Calculated properties

| formula | space group | case | method | result |
|---|---|---|---|---|
| hexagonal Ru (ruthenium metal) | P63/mmc, #194 | interstitial H paired with F sitting off-centre in the Ru vacancy, pair at 2.04 Å in a cell of 96 lattice sites, no bridging host atoms, 4 Ru in the first shell of F, 3 in that of H | DFT (r2SCAN) | excess relaxation volume of the pair over the two separated defects combined -0.8 Å^3; max. displacement of a matrix atom 0.07 Å; q_Bader(F) -0.70 e; minimum F-Ru distance 2.26 Å; F off-site displacement 0.74 Å; q_Bader(H) -0.15 e |
| Mo | Im-3m | interstitial B paired with interstitial C, 108-site cell, pair separation 1.58 Å, no common host neighbours, B with 4 and C with 4 Mo neighbours | DFT (r2SCAN) | excess relaxation volume of the pair over the two separated defects combined 0.4 Å^3; max. displacement of a matrix atom 0.42 Å; q_Bader(B) -0.19 e; minimum B-Mo distance 2.00 Å; q_Bader(C) -1.67 e; minimum C-Mo distance 1.94 Å |
| NiSi | Pnma | As_Si–O_Ni pair with O off-center, MnP-type, 96-site supercell, pair separation 4.59 Å, lattice-site separation 3.48 Å, no common host neighbors, O coordinated by 3 Si | DFT (r2SCAN) | excess relaxation volume of the pair over the two separated defects combined -0.1 Å^3; max. displacement of a matrix atom 0.31 Å; q_Bader(As) -0.12 e; minimum As-Ni distance 2.30 Å; As off-site displacement 0.04 Å; q_Bader(O) -1.74 e |